PET-OMAD-S (machine-learned potential) run on face-centered tetragonal indium, at p = 2 GPa finished: elastic stiffness constant C44 = 13.45 GPa, VRH Poisson's ratio = 0.442, vL (polycrystal) = 2.807 km s⁻¹, transverse wave speed cT in a polycrystalline solid = 0.908 km s⁻¹, Debye temperature derived from elastic moduli = 106.0 K; vs experimental value: In (A6 (tetragonal), I4/mmm) at ambient pressure: transverse speed of sound 710 m/s; In (I4/mmm) at ambient pressure: C44 6.55 GPa (single crystal, 293 K), longitudinal speed of sound 2.56 km/s (polycrystal, 293 K), Debye temperature 108 K (low-temperature value); In (body-centered tetragonal, I4/mmm) at ambient pressure: Poisson's ratio 0.441 (293 K)
DFT (LDA) run on rock-salt scandium monosulfide (space group Fm-3m), at p = 7.5 GPa finished: elastic stiffness constant C44 = 39.73 GPa, VRH Poisson's ratio = 0.287, vL (polycrystal) = 7.833 km s⁻¹, transverse wave speed cT in a polycrystalline solid = 4.281 km s⁻¹, Debye temperature derived from elastic moduli = 567.1 K